Computed values

Ni2 Pt1 Se6 (space group C2/m) by r2SCAN+rVV10 → interband contribution to ε$_{2}$ at 0.5 eV 32, interband contribution to ε$_{2}$ at 0.75 eV 37, interband contribution to ε$_{2}$ at 1 eV 36, interband contribution to ε$_{2}$ at 1.25 eV 30, interband contribution to ε$_{2}$ at 1.5 eV 25, interband contribution to ε$_{2}$ at 2 eV 23
Ba2BiCu3O6 (space group P4/mmm) by r2SCAN+U → largest magnetic moment from the spin density integrated over an atomic sphere 0.60 μB
HgUCl5 (space group Imma) by r2SCAN+rVV10 → magnetic moment per atom 0.00 μB/atom
HfZrNiP (space group P21/m) by r2SCAN → per-atom electron population of the occupied Hf(5d) states 3.1, centre of gravity of the occupied Hf 5d states with respect to the Fermi energy -2.37 eV, per-atom electron population of the occupied Zr(4d) states 3.2, centre of gravity of the occupied Zr 4d states with respect to the Fermi energy -2.17 eV, per-atom electron population of the occupied Ni(3d) states 8.8, centre of gravity of the occupied Ni 3d states with respect to the Fermi energy -2.45 eV